Calculated properties

crystal & case & theory & remark & result \\
\hline
bare beta-Si3N4(0001) & reaction Hf(NMe2)3* → Hf(NMe2)2* + NMe2* (further dissociation; following Hf(NMe2)4 → Hf(NMe2)3* + NMe2*; the grafted Hf is bonded to one N of the surface), 1.50 nm² cell & ωB97M-V//r2SCAN+rVV10 & not checked against measurements; a lower path may exist; other bonds change too & reaction barrier referenced to the starting point of the path 4.12 eV; reverse reaction barrier 2.66 eV; energetic span δE, max(E_j − E_i) with state j after state i 4.12 eV \\
hydroxylated (101) face of α-cristobalite (SiO2) bearing 4.9 Q³ silanols per nm² & etch step (*O)3TiF + HF(g) + H2O(g) → (*O)2TiF2···*OH + H2O(g) (HF adding across the Ti-O back bond, with H2O as the proton's relay; Ti in place of the reacting Si atom), 1.63 nm² cell & HSE06-D3(BJ)//r2SCAN+rVV10 with a ωB97M-V cluster correction & r2SCAN+rVV10 missed its lab check on barriers; a lower adsorbed state, with the proton already passed, may exist & E_a (from the adsorbed state) 0.26 eV \\
Si(110), with one H on each top Si atom & etch step (*Si)(*SiH)SiF2 → the surface without it + SiF2(g) (SiF2 leaving; once the site has reacted with 1 HF), 1.25 nm² cell & r2SCAN+rVV10 & this method missed its lab check on barriers & E_a 2.17 eV; activation energy of the reverse reaction starting from the adsorbed products 0.48 eV \\
a-HfO2 (6.7 OH/nm²) & reaction O-[C4H12NSi]* + MoCl5 → O-MoCl4* + [C4H12NSi]Cl at a full inhibitor layer of bis(dimethylamino)dimethylsilane (bound by SiMe2(NMe2)2 + H* → SiC4H12N* + C2H7N; 1.7 per nm²), 1.19 nm² cell & HSE06-D3(BJ)//r2SCAN+rVV10 & not checked against measurements; an unconfirmed saddle; its electronic state is in doubt; one patch of a glass that a learned potential made; other bonds change too & activation barrier relative to the adsorbed state 0.46 eV \\
amorphous Al2O3 with 7.2 OH per nm² & reaction CHO2* + H* → H2 + CO2* at a full inhibitor layer of HCOOH (bound by HCOOH + OH* → CHO2* + H2O; 4.5 per nm²), 1.11 nm² cell & r2SCAN+rVV10 & this method missed its lab check on layers' densities and losses; one patch of a glass that a learned potential made; the initial surface has a lower form; the slab has a lower form & E_a 1.93 eV \\
H-covered Ge(001)-2×1, with its top layer of Si & reaction H* + H* → H2(g) (recombinative desorption) at the two atoms of one dimer (Si-H and Si-H), 2.56 nm² cell & r2SCAN+rVV10 & this method missed its lab check on barriers & E_a 2.64 eV; reverse reaction barrier relative to the adsorbed product state 0.52 eV \\
bare TiN(100) surface & reaction AlMe2(OiPr) → C5H12AlO* + H* (by C-H scission, with the H going to the surface's N; AlMe2(OiPr) = isopropoxodimethylaluminium), 1.16 nm² cell & RPBE//r2SCAN+rVV10 & r2SCAN+rVV10 missed its lab check on barriers & activation barrier relative to the adsorbed state 1.63 eV; ΔE_TS (vs. separated reactants) 0.90 eV \\
hydrogenated amorphous silicon carbonitride (SiCN:H) with 39% H (modelled as Si36N22C28H54) & reaction Si-CH3 + H2 → Si-H + CH4 of one molecule with one Si-CH3 bond, at the bond with the lowest transition state found & rev-vdW-DF2 on r2SCAN+rVV10 geometries & barely checked against measurements; the glass is a bond-switching model; probably about 0.2 eV too low, to judge by coupled cluster on molecules & energy barrier relative to the most stable pre-reaction complex at the bond 2.60 eV \\